DFT results

According to PET-OMat-S (machine-learned potential), In3SbP2 (I-4m2) (remark: doubtful: the cell and its end members may not have kept one structure) has a ΔE_mix vs. F4̄3m InSb and F4̄3m InP of 39.82 meV per atom.

According to WC, ordered InSb₀.₅P₀.₅ (P4̄m2) (remark: doubtful: it includes the strain energy of another functional's geometry) has a ΔE_mix vs. F4̄3m InSb and F4̄3m InP of 49.03 meV per atom.